- spinel Rh₂CdO₄, neutral vacancy on the rhodium sublattice (VRh), 28-atom cell: HSEsol (remark: doubtful: a hybrid seldom loses a moment, so this one has probably kept a false state from its start) computed largest spacing between adjacent energy levels near the Fermi level 0.891 eV, computed HOMO-LUMO gap 0.000 eV, net spin magnetic moment per cell 0.000 μB, largest local magnetic moment (spin contribution) 0.289 μB